DFT results

[r²SCAN+rVV10 and HSE06] Ga4MgMnSe8 (P-4, #81): elastic constant (C11) = 58.1 GPa, elastic constant (C12) = 26.7 GPa, elastic constant (C13) = 35.5 GPa, elastic constant (C33) = 60.4 GPa, elastic constant (C44) = 33.3 GPa, elastic constant (C66) = 26.9 GPa
[r²SCAN+U and HSE06] calcium chromate(V) (Ca3Cr2O8) (C2, #5): elastic constant (C11) = 138 GPa, elastic constant (C12) = 71.7 GPa, elastic constant (C13) = 67.1 GPa, elastic constant (C22) = 144 GPa, elastic constant (C23) = 79.9 GPa, elastic constant (C33) = 215 GPa
[r2SCAN] AsMg2N3 (Cmc21, #36): elastic constant (C44) = 97.7 GPa, elastic constant (C55) = 86.7 GPa, elastic constant (C66) = 71.1 GPa
[r²SCAN+rVV10 and r²SCAN] Ga2S2Te (I41md, #109): elastic constant (C11) = 69.5 GPa, elastic constant (C12) = 14.4 GPa, elastic constant (C13) = 16.4 GPa, elastic constant (C33) = 61.0 GPa, elastic constant (C44) = 25.4 GPa, elastic constant (C66) = 18.2 GPa
[r²SCAN and PBEsol+U] MnSe3Zn2 (Cc, #9): elastic constant (C11) = 98.6 GPa, elastic constant (C12) = 46.3 GPa, elastic constant (C13) = 38.7 GPa, elastic constant (C22) = 98.6 GPa, elastic constant (C23) = 38.7 GPa, elastic constant (C33) = 103 GPa
[r²SCAN+rVV10 and r²SCAN] CuIn3P2Te2 (P-4m2, #115): elastic constant (C11) = 104 GPa, elastic constant (C12) = 30.0 GPa, elastic constant (C13) = 49.4 GPa, elastic constant (C33) = 84.2 GPa, elastic constant (C44) = 35.6 GPa, elastic constant (C66) = 17.1 GPa
[r2SCAN] CCdFKO3 (P-6c2, #188): elastic constant (C11) = 79.1 GPa, elastic constant (C12) = 41.0 GPa, elastic constant (C13) = 26.9 GPa, elastic constant (C33) = 106 GPa, elastic constant (C44) = 15.9 GPa
[r2SCAN] 18H-silicon carbide (P3m1, #156): elastic constant (C11) = 526 GPa, elastic constant (C12) = 110 GPa, elastic constant (C13) = 51.4 GPa, elastic constant (C33) = 576 GPa, elastic constant (C44) = 173 GPa, elastic constant (C14) = -0.1 GPa
[r2SCAN] BCuSe2 (Pna21, #33): elastic constant (C44) = 50.8 GPa, elastic constant (C55) = 46.8 GPa, elastic constant (C66) = 54.4 GPa
[r2SCAN] ordered Ga0.25Al0.75N (Pm, #6): elastic constant (C11) = 398 GPa, elastic constant (C12) = 102 GPa, elastic constant (C13) = 102 GPa, elastic constant (C22) = 397 GPa, elastic constant (C23) = 138 GPa, elastic constant (C33) = 395 GPa
[r²SCAN+rVV10 and r²SCAN] InPS2Se2 (C2, #5): elastic constant (C11) = 34.6 GPa, elastic constant (C12) = 24.9 GPa, elastic constant (C13) = 10.3 GPa, elastic constant (C22) = 36.7 GPa, elastic constant (C23) = 21.6 GPa, elastic constant (C33) = 44.3 GPa
[r2SCAN] Sr2NbN3 (Cmc21): elastic constant (C44) = 53.7 GPa, elastic constant (C55) = 46.7 GPa, elastic constant (C66) = 18.2 GPa
[r²SCAN+rVV10 and r²SCAN] Mg3O12Si4 (Cc, #9): elastic constant (C11) = 292 GPa, elastic constant (C12) = 108 GPa, elastic constant (C13) = 15.0 GPa, elastic constant (C22) = 249 GPa, elastic constant (C23) = 14.4 GPa, elastic constant (C33) = 55.6 GPa
[r²SCAN+rVV10 and r²SCAN] P2S6Sn (R3, #146): elastic constant (C11) = 86.6 GPa, elastic constant (C12) = 20.3 GPa, elastic constant (C13) = 2.3 GPa, elastic constant (C33) = 31.7 GPa, elastic constant (C44) = 7.3 GPa, elastic constant (C14) = -0.4 GPa
[r2SCAN] catamarcaite Cu6GeS8W: elastic constant (C11) = 104 GPa, elastic constant (C12) = 48.7 GPa, elastic constant (C13) = 42.7 GPa, elastic constant (C33) = 121 GPa, elastic constant (C44) = 25.5 GPa
[r2SCAN] sodium tetrahydroxyborate (NaB(OH)4) (P212121, #19): elastic constant (C44) = 25.1 GPa, elastic constant (C55) = 18.6 GPa, elastic constant (C66) = 13.6 GPa
[r²SCAN and HSE06] La2MnO2Se2 (Cmc21): elastic constant (C44) = 37.5 GPa, elastic constant (C55) = 32.6 GPa, elastic constant (C66) = 38.3 GPa
[r2SCAN] AsCdP (I212121, #24): elastic constant (C11) = 101 GPa, elastic constant (C12) = 31.1 GPa, elastic constant (C13) = 39.6 GPa, elastic constant (C22) = 52.6 GPa, elastic constant (C23) = 41.1 GPa, elastic constant (C33) = 64.3 GPa
[r2SCAN] Cu2SiTe2Se (Cmc21): elastic constant (C11) = 105 GPa, elastic constant (C12) = 46.3 GPa, elastic constant (C13) = 33.5 GPa, elastic constant (C22) = 103 GPa, elastic constant (C23) = 32.3 GPa, elastic constant (C33) = 122 GPa
[r2SCAN] monoclinic gallium(III) sulfide: elastic constant (C11) = 76.8 GPa, elastic constant (C12) = 21.5 GPa, elastic constant (C13) = 17.7 GPa, elastic constant (C22) = 67.5 GPa, elastic constant (C23) = 14.2 GPa, elastic constant (C33) = 109 GPa
[r2SCAN] half-Heusler PdSnTi (F-43m, #216): elastic constant (C11) = 187 GPa, elastic constant (C12) = 104 GPa, elastic constant (C44) = 63.3 GPa
[r2SCAN] BeSe2Zn (Cm, #8): elastic constant (C44) = 37.9 GPa, elastic constant (C55) = 45.7 GPa, elastic constant (C66) = 34.1 GPa, elastic constant (C15) = 13.3 GPa, elastic constant (C25) = -5.2 GPa, elastic constant (C35) = -3.7 GPa
[r²SCAN+rVV10 and r²SCAN] HgZnSe2 (Pmn21): elastic constant (C44) = 27.7 GPa, elastic constant (C55) = 28.7 GPa, elastic constant (C66) = 10.6 GPa
[r²SCAN+rVV10 and HSE06] P2RbS7V (C2, #5): elastic constant (C11) = 82.1 GPa, elastic constant (C12) = 15.9 GPa, elastic constant (C13) = 11.5 GPa, elastic constant (C22) = 53.5 GPa, elastic constant (C23) = 7.8 GPa, elastic constant (C33) = 29.4 GPa